Formula	Space group	Method	Effective hole mass parallel to b [m_e]	Effective mass of holes in the c direction [m_e]
lanthanum bismuth manganese oxide (LaBi3Mn8O20)	Pm	r2SCAN+U	6.2	13